Formula & Space group & System & Theory & Remark & D(E) averaged from about 0.2 eV below to about 0.2 eV above E_F [states/eV per atom] \\
\hline
rhombohedral Sn6AuNi & No. 148 & (10-10) face, 5.5 Å thick film & DFT (PBEsol) & doubtful & 0.473 \\